Task: estimate the transition-state theory on optB88-vdW//r2SCAN+rVV10 result for the reaction Mo(NMe2)3* + H2 → MoH(NMe2)2* + HNMe2 on amorphous HfO$_{2}$ at a coverage of 6.7 OH/nm² after conversion of one O-H* site to O-Mo(NMe₂)₃* by Mo(NMe₂)₄ with release of HNMe₂ (1.19 nm² cell, gas at 10 Pa) (remark: not checked against measurements; one patch of a glass that a learned potential made; the precursor's own reaction is doubtful).
Answer: log10 of the net rate per site in s⁻¹ at 150 °C, ignoring competing reactions -5.9, log10 of the net rate per site in s⁻¹ at 250 °C, ignoring competing reactions -4.3, log10 of the net rate per site in s⁻¹ at 350 °C, ignoring competing reactions -3.2 and log10 of the net rate per site in s⁻¹ at 450 °C, ignoring competing reactions -2.3

Q: What does transition-state theory on optB88-vdW//r2SCAN+rVV10 give for the reaction Mo(CO)6 → Mo(CO)5* + CO* at a full inhibitor layer of trimethoxy(phenyl)silane (bound by SiPh(OMe)3 → SiC8H11O2* + CH3O*; 1.1 per nm²) on clean (100)-oriented TiN surface (1.78 nm² cell, gas at 10 Pa) (remark: not checked against measurements; from a constrained structure, not a true saddle; the product can fall back, so it assumes a further step that takes 1 s; with estimated vibrations)?
A: The log10 of the net rate per site in s⁻¹ at 250 °C, ignoring competing reactions is 1.7 and the log10 of the net rate per site in s⁻¹ at 350 °C, ignoring competing reactions is -1.1.

Task: estimate the transition-state theory on HSE06-D3(BJ)//r2SCAN+rVV10 result for the reaction O-[C3H9Si]* + MoCl5 → O-MoCl4* + [C3H9Si]Cl at a full inhibitor layer of (dimethylamino)trimethylsilane (bound by SiMe3(NMe2) + H* → SiC3H9* + C2H7N; 2.5 per nm²) on α-cristobalite SiO$_{2}$(101) with 4.9 Q³ silanols per nm² (1.63 nm² cell, gas at 10 Pa) (remark: not checked against measurements; a higher saddle may lie on the way; with estimated vibrations).
Answer: log10 of the net rate per site in s⁻¹ at 250 °C, ignoring competing reactions -27.2, log10 of the net rate per site in s⁻¹ at 400 °C, ignoring competing reactions -21.6 and log10 of the net rate per site in s⁻¹ at 550 °C, ignoring competing reactions -18.0

Q: What does transition-state theory on r2SCAN+rVV10 give for the reaction [C2H5O]* + Mo(cht)(CO)3 → [C2H5O]Mo(cht)(CO)2* + CO (Mo(cht)(CO)3 = tricarbonyl(cycloheptatriene)molybdenum) at a full inhibitor layer of ethanol (bound by EtOH → C2H5O* + ½ H2; 6.7 per nm²) on clean W(110) (1.48 nm² cell, gas at 10 Pa) (remark: not checked against measurements; from a constrained structure, not a true saddle; the final products' energy is unknown; with estimated vibrations)?
A: The log10 of the net rate per site in s⁻¹ at 150 °C, ignoring competing reactions is -50.7, the log10 of the net rate per site in s⁻¹ at 250 °C, ignoring competing reactions is -41.9 and the log10 of the net rate per site in s⁻¹ at 350 °C, ignoring competing reactions is -35.9.

Q: What does transition-state theory on optB88-vdW//r2SCAN+rVV10 give for the reaction C8H17S* + H2 → OctSH + H* at a full inhibitor layer of 1-octanethiol (bound by OctSH → C8H17S* + ½ H2; 6.1 per nm²) on clean Cu(111) (1.48 nm² cell, gas at 10 Pa) (remark: r2SCAN+rVV10 missed its lab check on layers' densities and losses; a higher saddle may lie on the way)?
A: The log10 of the net rate per site in s⁻¹ at 150 °C, ignoring competing reactions is -20.7, the log10 of the net rate per site in s⁻¹ at 250 °C, ignoring competing reactions is -14.8, the log10 of the net rate per site in s⁻¹ at 350 °C, ignoring competing reactions is -10.9 and the log10 of the net rate per site in s⁻¹ at 450 °C, ignoring competing reactions is -8.0.

Task: estimate the transition-state theory on HSE06-D3(BJ)//r2SCAN+rVV10 result for the reaction Ru(tmm)(CO)3 → Ru(tmm)(CO)2* + CO (Ru(tmm)(CO)3 = tricarbonyl(trimethylenemethane)ruthenium) at a full inhibitor layer of ethanol (bound by EtOH + OH* → C2H5O* + H2O; 3.4 per nm²), less one molecule per cell, on amorphous MoO$_{3}$, OH coverage 4.1 nm⁻² (native MoOx model) (1.46 nm² cell, gas at 10 Pa) (remark: not checked against measurements; from a constrained structure, not a true saddle; one patch of a glass that a learned potential made; with estimated vibrations).
Answer: log10 of the net rate per site in s⁻¹ at 150 °C, ignoring competing reactions -12.0, log10 of the net rate per site in s⁻¹ at 250 °C, ignoring competing reactions -9.6 and log10 of the net rate per site in s⁻¹ at 350 °C, ignoring competing reactions -8.0

Q: What does transition-state theory on r2SCAN+rVV10 give for the reaction Ru(dmpd)* + H2 → RuH(dmpd)* + H* (with that H on an atom that held the fragment) on amorphous TiO$_{2}$ with an OH density of 4.1 nm⁻² and an adsorbed O-Ru(dmpd)* left by O-H* + Ru(dmpd)2 with loss of Hdmpd (1.46 nm² cell, gas at 10 Pa) (remark: not checked against measurements; one patch of a glass that a learned potential made; the precursor's own reaction is doubtful; the product can fall back, so it assumes a further step that takes 1 s)?
A: The log10 of the net rate per site in s⁻¹ at 150 °C, ignoring competing reactions is -4.4, the log10 of the net rate per site in s⁻¹ at 250 °C, ignoring competing reactions is -5.6, the log10 of the net rate per site in s⁻¹ at 350 °C, ignoring competing reactions is -6.4 and the log10 of the net rate per site in s⁻¹ at 450 °C, ignoring competing reactions is -7.0.

Q: What does transition-state theory on ωB97M-V//r2SCAN+rVV10 give for the reaction Si2H6 → SiH2(SiH3)* + H* (with one of the surface's OH pulled off it and onto the Si, so that the unit has no bond to the surface) on non-crystalline Al$_{2}$O$_{3}$ with 7.2 surface OH groups per square nanometer (1.11 nm² cell, gas at 10 Pa) (remark: r2SCAN+rVV10 missed its lab check on sticking probabilities; a lower path may exist; a product has no bond to the surface, and might desorb; includes a surface proton's move; one patch of a glass that a learned potential made; the product can fall back, so it assumes a further step that takes 1 s; the saddle may be that of another motion; the slab has a lower form; with estimated vibrations)?
A: The log10 of the net rate per site in s⁻¹ at 150 °C, ignoring competing reactions is -10.2, the log10 of the net rate per site in s⁻¹ at 250 °C, ignoring competing reactions is -10.2, the log10 of the net rate per site in s⁻¹ at 350 °C, ignoring competing reactions is -10.7 and the log10 of the net rate per site in s⁻¹ at 450 °C, ignoring competing reactions is -11.1.

Q: What does transition-state theory on optB88-vdW//r2SCAN+rVV10 give for the reaction Hf(NMe2)4 → C8H23HfN4* + H* (by C-H scission; Hf(NMe2)4 = tetrakis(dimethylamido)hafnium) at a full inhibitor layer of butylsilane (bound by SiH3(nBu) → SiC4H10* + H2; 6.3 per nm²) on clean Ru(0001) (1.57 nm² cell, gas at 10 Pa) (remark: not checked against measurements; a surface atom is drawn up, over an unknown barrier; from a constrained structure, not a true saddle; the final products' energy is unknown; the inhibitors move aside, over an unknown barrier; the reference layer relaxed to a lower form; with estimated vibrations)?
A: The log10 of the net rate per site in s⁻¹ at 150 °C, ignoring competing reactions is -83.6, the log10 of the net rate per site in s⁻¹ at 250 °C, ignoring competing reactions is -68.9 and the log10 of the net rate per site in s⁻¹ at 350 °C, ignoring competing reactions is -58.9.

Task: estimate the transition-state theory on optB88-vdW//r2SCAN+rVV10 result for the reaction Mo(CO)6 → Mo(CO)6* (between the inhibitors) at a full inhibitor layer of trimethylamine (bound by NMe3 → C3H8N* + ½ H2; 3.3 per nm²) on clean Mo(110) (1.54 nm² cell, gas at 10 Pa) (remark: not checked against measurements; from a constrained structure, not a true saddle; the top may be a constrained point on the way into the layer; the top may be too high; with estimated vibrations).
Answer: log10 of the net rate per site in s⁻¹ at 150 °C, ignoring competing reactions -0.4, log10 of the net rate per site in s⁻¹ at 250 °C, ignoring competing reactions -1.0 and log10 of the net rate per site in s⁻¹ at 350 °C, ignoring competing reactions -1.3

Task: estimate the transition-state theory on r2SCAN+rVV10 result for the reaction [C4H9S]* + MoO2Cl2 → Cl* + [C4H9S]MoO2Cl at a full inhibitor layer of butanethiol (bound by BuSH + OH* → C4H9S* + H2O; 5.7 per nm²), less one molecule per cell, on wurtzite CoO(0001) with 5.7 bridging OH per nm² (a model of cobalt's native oxide) (1.40 nm² cell, gas at 10 Pa) (remark: not checked against measurements; from a constrained structure, not a true saddle; its electronic state is in doubt; other bonds change too; the separated products may be too high; the top may be a constrained point on the way into the layer; with estimated vibrations).
Answer: log10 of the net rate per site in s⁻¹ at 250 °C, ignoring competing reactions -6.0, log10 of the net rate per site in s⁻¹ at 400 °C, ignoring competing reactions -4.8 and log10 of the net rate per site in s⁻¹ at 550 °C, ignoring competing reactions -4.0